Simulation summary

La,P co-doped antipolar orthorhombic Pbca Hf0.5Zr0.5O2 with 6.25% La and 6.25% P on the cation sites, 0 GPa, Hf14Zr14La2P2O64 quasirandom supercell, single configuration | r2SCAN+rVV10 | volume per cation 34.35 Å^3
wurtzite BeO with Mg on 4.17% of the cation sites, stress-free, one quasi-random Be46Mg2O48 cell, uniform polarization reversal through the layered hexagonal structure | r2SCAN meta-GGA (remark: not checked against measurements) | energy of the switched state referenced to the as-built state, dopants staying on the same sites 0.0 meV per formula unit
threefold-coordinated Si atom (O_3≡Si•) near the interface of SiO2 on Si(001) (model 3), 3.6 Å into the amorphous SiO2 from interface 2, total charge 0, reaction: Si• + H2O → Si-OH + H | HSE06 + transition-state theory with a kT/h prefactor (remark: one path at one site in one model; the bonds that change differ from those named; the products have a lower arrangement; not checked against measurements) | log10 of the reverse-reaction rate per second with zero-point vibrational energy correction, 125 °C 2.0 | log10 of the reverse-reaction rate per second with zero-point vibrational energy correction, 400 °C 6.7
the aqueous equilibrium [TeCl(OH)3(H2O)2] ⇌ [TeOCl(OH)2(H2O)]⁻ + H2O + H⁺ | ωB97M-V/C-PCM//B3LYP-D4 with no outer waters and a literature proton hydration energy (remark: the same calculation in ωB97M-V/SMD missed its lab check) | pK_a at 25 °C 4.8
amorphous In-Zn-O with In:Zn = 5:1, H atom (of a hydroxyl; nearest O at 0.975 and 1.98 Å; its O has In at 2.18 Å (which has 6 O), In at 2.29 Å (6 O), In at 2.56 Å (6 O)) at interstitial H (charge +1; as a hydroxyl; nearest metals Zn at 2.5 Å, In at 2.6 Å, In at 2.7 Å, In at 2.9 Å and In at 3.1 Å) | HSE06 on r2SCAN geometries (remark: such values missed their lab check, which had only other elements; a learned potential made the glass) | ²H NMR quadrupolar coupling parameter C_Q 0.267 MHz | EFG asymmetry parameter η 0.01
bixbyite-In2O3(001)/a-Al2O3 heterostructure, O atom (bonded to 3 Al at 1.73 to 1.90 Å; 2.2 Å from the defect's centre; 2.4 Å into the amorphous Al2O3 from the interface) at an O vacancy (charge 0; 1.9 Å into the amorphous Al2O3 from the interface) in a stack | HSE06 ΔSCF (remark: atoms' shifts narrowly missed their lab check; one small model of the interface; includes this model's interface dipole) | core-level O 1s binding-energy shift (relative to the mean line inside the bixbyite In2O3 without the defect) 0.75 eV
bilayer of GaSe-type Ga2SSe (Se-Ga-Ga-S from the bottom) on ZrS2 sliding from AbC AbbA to AbC BccB stacking, stacking listed bottom to top, anions in uppercase, layers strained to a common in-plane lattice constant | r2SCAN+rVV10 (remark: not checked against measurements) | cell parameter a 3.670 Å | equi-biaxial in-plane strain ε∥ in ZrS2 -0.18 % | biaxial strain of the GaSe-type Ga2SSe (Se-Ga-Ga-S from the bottom) layer 0.16 % | magnitude of the electrostatic potential step across a lone GaSe-type Ga2SSe layer on this lattice 0.215 V | shift in the vacuum electrostatic potential step, Δ(V_above − V_below) -27.7 mV | 2D ferroelectric polarization (half the magnitude of the out-of-plane dipole change per area on switching) 0.123 pC/m
TiO2-terminated (001) surface of tetragonal SrTiO3, bare before adsorbing 2.5 HF per nm², A = 1.21 nm² per surface cell | r2SCAN+rVV10 (remark: a rebuilt layer, which a real surface needn't reach; from a provisional projection) | mean ICOHP for H-O pairs where the added H binds to 1 O -9.42 eV | mean H-O bond order (ICOBI) for added H bonded to 1 O 0.79
monoclinic HfO2 (P2_1/c), Ti_Hf–Ba_Hf complex, charge -1, spin 1/2, about C1 symmetry, nucleus: O with 1 Ti at 1.85 Å, 1 O at 2.04 Å, 1 Hf at 2.12 Å and 1 Ba at 2.51 Å, 2.04 Å from the atom with the most spin | r2SCAN on HSE06 geometries (remark: this charge is never the stable one; in a test radical the isotropic part was over 25% off the all-electron value) | isotropic hyperfine interaction with the oxygen-17 nucleus -87.2 MHz | axial component of the ¹⁷O hyperfine tensor, (A∥ − A_iso)/2 -58.5 MHz
amorphous Ga2O3, Ga atom (bonded to 4 O; to 5 O without the defect; 3.37 Å from the defect) at an O vacancy holding two H (charge 0; as two H on metals; the missing O was bonded to 3 Ga; nearest metals Ga at 1.9 Å, Ga at 2.2 Å, Ga at 2.6 Å, Ga at 2.7 Å and Ga at 2.9 Å) | LAK on r2SCAN geometries (remark: such values missed their lab check; a learned potential made the glass) | C_Q(⁷¹Ga) 14.9 MHz
bare TiN(100) surface, surface Ti atom (bonded to H and 5 N; 0.1 Å above the adsorbate-free surface's top heavy atom) beside the adsorbed product of the step SiH4 → SiH3* + H*, areal coverage of 0.86 per square nanometer | r2SCAN ΔSCF on r2SCAN+rVV10 geometries (remark: its lab check passed, but had no case like this; the program warned about the relaxation's electronic state; the product may have lower forms) | Ti 2p3/2 binding energy shift relative to the substrate peak 0.28 eV | initial-state part of BE(Ti 2p3/2) − BE(substrate Ti 2p3/2) 0.19 eV | final-state (screening) contribution to the Ti 2p3/2 binding energy shift from the substrate line 0.09 eV
hydroxyl-terminated hexagonal La2O3(0001) with a surface OH density of 10.0 nm⁻², band of the Hf-O stretch of OH bonded to Hf and La (one mode per cell) at the reacting site after the step O-HfCl3* + H2O → O-HfCl2(OH)* + HCl (earlier: HfCl4 binds at O-H and loses Cl as HCl), A_cell = 1.2 nm² | rev-vdW-DF2 (remark: not checked against measurements; one of several forms of this termination; the product may have lower forms; less sure, as it couples to atoms that were held) | IIR per cell (E ⊥ surface) 8.1 km/mol